DFT results

* CH3N(CH3)CH2CH* on Si-terminated CoSi2(111): rev-vdW-DF2 shortest bond from adsorbate C to surface Si 1.86 Å, shortest bond from adsorbate C to surface Co 2.08 Å, shortest bond from adsorbate N to surface Si 2.02 Å, C-C bond length within the adsorbate 1.51 Å, longest C-N bond length within the adsorbate 1.51 Å
* cyclo[CH2CH2CHCHCH] adsorbed on Mo/Si-terminated tetragonal MoSi2(110): rev-vdW-DF2 shortest bond from adsorbate C to surface Si 1.96 Å, shortest bond from adsorbate C to surface Mo 2.21 Å, shortest bond from adsorbate H to surface Mo 2.17 Å, longest C-C bond length within the adsorbate 1.55 Å, C-H bond length within the adsorbate 1.14 Å